| Crystal | Symmetry | System | Method | Remark | Energy of substitution [eV] |
|---|---|---|---|---|---|
| Pt3SnS4Se4 | P-3m1 | Te(S) center (site 1 of 2), sublattice concentration 1/16 | r2SCAN+D3(BJ)+SOC | doubtful: it includes the strain energy of another functional's geometry | 0.3 |
| intermetallic MgTiPt6 | P4/mmm | Nb(Ti) center, sublattice concentration 1/4 | HSE | - | 0.6 |